Simulation summary

At the r2SCAN+rVV10 level, the (121) surface of orthorhombic LaInO3 in Pnma shows an E_surf of 1.37 J/m2.
According to r2SCAN+rVV10, monoclinic Sc6GeTe5 in C2/m has a calculated band gap of 0.00 eV.